FeScO3 [R-3c] | r2SCAN | atomic volume: 11 A^3/atom
gamma titanium aluminide, [001], [110] shear strain component = +1.2% | r2SCAN | N(E) within ~0.2 eV of EF: 0.806 states/eV per atom | mean magnitude of the group velocity on the Fermi surface: 4.043 10⁵ m/s | strain energy Es: 0.900 meV/atom | shearing stress: 1.497 GPa
NaAlTe2 [P-4m2] | PBEsol+D3(BJ) | atomic volume: 32 A^3/atom
Ni2Cu2Ge [P-3m1] | LDA (remark: doubtful: it includes the strain energy of another functional's geometry) | enthalpy of formation: 0.0 eV atom⁻¹
Ti6MoWCo4 [I4/mmm] | r2SCAN | enthalpy of formation: -0.2 eV atom⁻¹
aluminum arsenide (AlAs) [P4_2/mnm], -3.6% axial strain in the [110] direction | GFN1-xTB (tight binding) | strain energy Es: 4.602 meV/atom | σ (uniaxial, tension positive): -1.661 GPa
Cu6NiRh [P4/mmm] | r2SCAN | calculated E_gap: 0.0 eV
CsRbZnTe [F-43m] | r²SCAN+D3(BJ)-ATM | atomic volume: 42 A^3/atom
AlAgSiTe2Se2 [C2] | r2SCAN (remark: doubtful) | directionally averaged hole effective mass (harmonic mean): 1.006 m₀
Cd4MgO5 [I-4] | r²SCAN+rVV10 | enthalpy of formation: -1.5 eV atom⁻¹
ZnAuCaSr [Amm2] | PBEsol | N(E) within ~0.2 eV of EF: 0.652 states/eV per atom | mean magnitude of the group velocity on the Fermi surface: 4.129 10⁵ m/s | arithmetic mean of the Voigt and Reuss shear moduli: 16.02 GPa | polycrystalline Young's modulus (Hill): 42.09 GPa | direction-averaged Drude plasma frequency: 3.899 eV | ρ0λ averaged over transport directions: 18.71 10⁻¹⁶ Ω m²
β-germanium(IV) nitride [P6_3/m], (10-10)-plane biaxial strain: -2% | evGW0@r²SCAN | calculated E_gap: 4.4 eV